Task: estimate the DFT (r2SCAN) result for titanium(IV) oxide in P3_221, no. 154.
Answer: a-axis length 5.720 Å, lattice parameter c 6.284 Å, ρ 2.234 g/cc, mean nearest-neighbor separation 1.812 Å and mean bond length at the Ti site for 4-fold coordination 1.812 Å
Measurements on TiO2 (α) find a density of 4.14 g/cm³.

Q: What does DFT (PBE) give for As4In6PSb in R3, no. 146?
A: The a-axis length is 7.586 Å and the lattice parameter c is 21.58 Å.